GGA-PBEsol gives rhombohedral Hf2TaNb3N6 in R32, no. 155 (remark: without LO-TO splitting) an ω_max(Γ) of 654 cm⁻¹.

r²SCAN predicts that Cu2SiS3 in Cmc21 (-2% biaxial strain in the (001) plane) has a lowest zone-center optical phonon frequency (negative if imaginary) of 72.43 cm⁻¹.

r²SCAN predicts that BeCd3SeTe3 in Cm (on the lattice of BeZn3SeTe3) (remark: without LO-TO splitting) has an ω_max(Γ) of 542 cm⁻¹.

HSE predicts that rhombohedral Sc2Pd3Pt in R-3m, no. 166 (same cell size and shape as Sc2Co3Pt) has a density of electronic states g(E) within roughly 0.2 eV on either side of the Fermi level of 0.482 states/eV per atom.